Simulation summary

* Pt₂S₄Te₂Zr [C2/m]: rev-vdW-DF2 volume 23 Å³/atom
* CdIn₇ [Fm3̄m]: GGA-PBEsol formation energy 0.0 eV/atom
* RuPt4NiGe4 [Amm2]: PET-OMat-S (machine-learned potential) shear modulus (Hill average) 50.10 GPa, Young's modulus (Hill average) 136.1 GPa, Poisson's ratio (Hill average) 0.358, longitudinal speed of sound in a polycrystal 4.191 km/s, transverse speed of sound in a polycrystal 1.968 km/s, elastic Debye temperature 262.8 K
* Al₂B₂Fe₂Pd [Cmmm], ε_biax = -0.8% in the (001) plane: GGA-PBEsol longest distance from Pd to its first shell of neighbours 2.853 Å, strain normal to the (001) plane 0.682 %
* L12 AlNi₃, -0.8% strain applied along the [111] axis: vdW-DF2 net magnetic moment 0.2 μB/atom; vs lab value: unstrained AlNi3 (Pm-3m): saturation moment per atom 0.0563 μB (magnetization measurement)
* HfS2Br2 [C2/m]: HSE06+D3 density 5.009 g/cm³, mean distance to the nearest neighbour 2.404 Å, lattice constant a 6.694 Å, lattice constant b 11.95 Å, lattice constant c 7.141 Å, β of the conventional cell 110.9 °
* Fe₁₇La₂ [R3̄m], ε_biax = +1% in the (0001) plane: GGA-PBEsol lattice constant a 8.439 Å, lattice constant c 12.05 Å, density 8.226 g/cm³, mean distance to the nearest neighbour 2.441 Å, shortest distance from Fe to its first shell of neighbours 2.301 Å, longest distance from Fe to its first shell of neighbours 2.651 Å
* CsCl-type MnPd, ε_biax = -1.2% in the (001) plane: HSE (remark: not the ground state) net magnetic moment 2.4 μB/atom
* AsP₂Se₂ [C2/m]: r2SCAN+D3(BJ) density 4.500 g/cm³, mean distance to the nearest neighbour 2.293 Å, lattice constant a 10.66 Å, lattice constant b 3.608 Å, lattice constant c 12.39 Å, β of the conventional cell 114.1 °
* Br₆CdSn [P3̄]: r²SCAN formation energy -0.9 eV/atom
* InMn₃Pd₄ [I4/mmm], under an applied pressure of 8 GPa: r²SCAN (remark: not the ground state; doubtful: it relaxed to a cell whose proportions differ from the given one's by over 8%) density of states within about 0.2 eV of the Fermi level 0.323 states/eV per atom, spin polarisation near the Fermi level -7.86 %, largest spin moment on one atom 4.153 μB
* VZrCN [P4mm]: optB88-vdW density of states within about 0.2 eV of the Fermi level 0.546 states/eV per atom
* MnCrIr2 [P2/m]: GGA-PBEsol volume 12 Å³/atom
* Mo₅Nb₃ [Imm2]: PET-OMAD-S (machine-learned potential) shear modulus (Hill average) 73.32 GPa, Young's modulus (Hill average) 197.7 GPa, Poisson's ratio (Hill average) 0.348, longitudinal speed of sound in a polycrystal 5.662 km/s, transverse speed of sound in a polycrystal 2.735 km/s, elastic Debye temperature 362.8 K
* Ir4CuAuZn6 [C2/m], Immm order: HSE calculated band gap 0.0 eV
* InGa5P2As4 [Pm], +2.4% biaxial strain in the (001) plane: HSE mean electron effective mass 0.06 m_e